Calculations on a two-dimensional (2D) nanosheet of Sb<sub>2</sub>O<sub>2</sub>ClBr (in-plane uniaxial ε = +4.8%, ⊥ shortest lattice translation) with DFT (LDA) yield a VBM depth below vacuum of 7.1 eV.
Calculations on a two-dimensional (2D) nanosheet of Ba<sub>3</sub>SnO<sub>4</sub> (+1% uniaxial strain along the shortest lattice vector) with DFT (PBEsol) (remark: doubtful) yield a VBM depth below vacuum of 3.6 eV.
Calculations on a sheet of Sn3GeSSe7 with DFT (PBE) (remark: doubtful) yield a VBM depth below vacuum of 6.0 eV.
With DFT (r2SCAN), we obtain for a two-dimensional (2D) nanosheet of HfSnS<sub>4</sub> (using the TiSnS<sub>4</sub> cell parameters) a VBM depth below vacuum of 6.7 eV.
With DFT (r2SCAN), we obtain for a sheet of Sc2Se2Te (remark: doubtful) a VBM depth below vacuum of 5.7 eV.
Calculations on a two-dimensional (2D) nanosheet of PbSe (strained -2% along both in-plane axes) with DFT (LDA) yield a VBM depth below vacuum of 4.3 eV.
With hybrid DFT (HSE06), we obtain for a two-dimensional (2D) nanosheet of W<sub>3</sub>S<sub>5</sub>Te (strained +1.5% along both in-plane axes) (remark: doubtful) a VBM depth below vacuum of 5.5 eV.
With hybrid DFT (HSE06), we obtain for a two-dimensional (2D) nanosheet of Sn<sub>3</sub>GeSSe<sub>2</sub>Te (using the Pb<sub>3</sub>GeSSe<sub>2</sub>Te cell parameters) (remark: doubtful) a VBM depth below vacuum of 4.9 eV.
With hybrid DFT (HSE06), we obtain for a two-dimensional (2D) nanosheet of ZnSnBr<sub>6</sub> a VBM depth below vacuum of 8.1 eV.
With DFT (PBEsol), we obtain for a sheet of MnSb2F12 (+1.5% uniaxial strain in its plane, at right angles to a shortest lattice vector) a VBM depth below vacuum of 7.9 eV.
With DFT (LDA), we obtain for a two-dimensional (2D) nanosheet of SnCdSSe (strained +1.6% along both in-plane axes) (remark: doubtful) a VBM depth below vacuum of 4.9 eV.
Calculations on a sheet of MoSe2 (on the lattice of MoS2) with PBE0@PBE yield a VBM depth below vacuum of 5.7 eV.